DFT results

| formula | symmetry | functional | result |
|---|---|---|---|
| CsAgTe | Pnma | a calculation of effective masses (r2SCAN on HSE06+D3's structure, without spin-orbit coupling) | average hole effective mass 0.50 m₀; electron DOS mass 0.15 m₀; smallest principal value of the conduction-band effective mass tensor 0.12 m₀; electron effective mass in the heaviest direction 0.24 m₀; splitting between the lowest and next conduction bands at the conduction band minimum 0.20 eV; valence-band DOS effective mass 0.51 m₀ |
| ZrIn₂S₄Cl₂ | P-3m1, No. 164 | a calculation of effective masses (r2SCAN on HSE06+D3's structure, without spin-orbit coupling) | average hole effective mass 1.57 m₀; electron DOS mass 3.21 m₀; smallest principal value of the conduction-band effective mass tensor 0.58 m₀; splitting between the lowest and next conduction bands at the conduction band minimum 1.20 eV; valence-band DOS effective mass 6.05 m₀; minimum eigenvalue of the hole effective-mass tensor 1.45 m₀ |
| InLi₄I₅ | I4/m, No. 87 | r2SCAN+rVV10, averaged at 300 K | average hole effective mass 0.40 m₀ |
| K₂TiB₂O₆ | R-3m, No. 166 | r2SCAN, averaged at 300 K | average hole effective mass 1.66 m₀ |
| SnZrN₂ | R3m, No. 160 | r2SCAN, averaged at 300 K | average hole effective mass 1.16 m₀ |
| CuCd2I5 | P21/m | r2SCAN+rVV10, averaged at 300 K | average hole effective mass 1.43 m₀ |
| Ca3PbSe4 | I4/mmm | r2SCAN+rVV10, averaged at 300 K | average hole effective mass 0.21 m₀ |
| Mg2Ga2Se2S3 | P-3m1 | r2SCAN+rVV10, averaged at 300 K | average hole effective mass 2.19 m₀ |
| WPb₂O₅ | C2/m, No. 12 | r2SCAN, averaged at 300 K | average hole effective mass 2.21 m₀ |
| alpha-HfNI | - | r2SCAN+D4, averaged at 300 K | average hole effective mass 0.44 m₀ |
| LuYB₂O₆ | R-3, No. 148 | r2SCAN, averaged at 300 K | average hole effective mass 1.80 m₀ |
| Sb₃AsO₂S₄ | P1, No. 1 | r2SCAN+D4, averaged at 300 K | average hole effective mass 1.04 m₀ |